DFT results

amorphous In-Ga-O with In:Ga = 1:2, O atom (bonded to 1 In and 2 Ga; 3.34 Å from the defect) at an O vacancy holding one H (charge +1; as H on metal; the missing O was bonded to 1 In and 3 Ga; nearest metals Ga at 1.9 Å, Ga at 1.9 Å, Ga at 2.4 Å, In at 2.7 Å and Ga at 3.2 Å) | HSE06 on r2SCAN geometries (remark: such values missed their lab check; a learned potential made the glass) | ¹⁷O C_Q: 5.25 MHz
polar orthorhombic (Pca21) Hf0.5Zr0.5O2 with Y on 6.25% of the cation sites and H on 3.12% of the anion sites, stress-free, one quasi-random Hf15Zr15Y2O62H2 cell, uniform polarization reversal with oxygen crossing the cation planes, through Pbcm | r2SCAN+rVV10 | average displacement of the anions with respect to the cations: 0.713 Å | effective anion charge averaged over the switching path: -1.95 e
low quartz (silicon dioxide), Zr(Si)-V(Si) pair, μ_tot(q = -1) = 1 μB, μ_tot(q = -2) = 0 μB | HSE06 (remark: the same atoms are lower as another defect; it has rearranged away from the named sites; such barriers missed their lab check, and real ones can be far lower) | classical barrier for electron capture at charge state -1 (configuration-coordinate diagram): 0.42 eV | Marcus barrier for electron capture in charge state -1: 0.46 eV | Marcus barrier height for hole trapping at the defect with charge -2: 1.04 eV
amorphous In-Ga-Zn oxide (In:Ga:Zn = 1:3:6), O atom (bonded to 1 In, 1 Ga and 2 Zn; to 1 In, 2 Ga and 1 Zn without the defect; 3.92 Å from the defect) at interstitial H (charge +1; as a hydroxyl; nearest metals Zn at 2.4 Å, Zn at 2.4 Å, Zn at 2.5 Å, In at 2.8 Å and Ga at 2.8 Å) | r2SCAN (remark: not checked against measurements; a learned potential made the glass; includes a lasting rearrangement of the glass; without the cell's charged background, about 0.2 eV higher per unit of positive charge; with the core hole its sign may differ) | O 1s XPS binding energy shift (initial-state approximation) referenced to the mean of all O sites in the defect-free film: -0.08 eV | defect-induced initial-state shift in the O 1s binding energy of the same atom: 0.35 eV